Within r2SCAN meta-GGA, Au1 Ca2 Pd3 Si4 (space group P$\bar{4}$m2, #115) is found to have a d$_{NN}$(Si–Si) of 2.36 Å, a minimum palladium–silicon bond distance d$_{min}$ of 2.45 Å, a minimum gold–silicon bond distance d$_{min}$ of 2.50 Å and a minimum calcium–silicon bond distance d$_{min}$ of 3.21 Å.
Within r2SCAN meta-GGA, Mg2 Sc1 Zn1 (space group Cmcm, #63) is found to have an interband contribution to ε$_2$ at 3 eV of 11 and an interband contribution to ε$_2$ at 5 eV of 6.6.
Within r2SCAN meta-GGA, BiAsO4 (space group Cmcm) is found to have a theoretical smallest direct gap of 4.18 eV and a theoretical energy gap including spin-orbit interaction of 3.50 eV.
As2 S3 Sc6 Te1 (space group C2/m, #12) was studied in r2SCAN meta-GGA, where its theoretical band-gap energy equals 0.0 eV.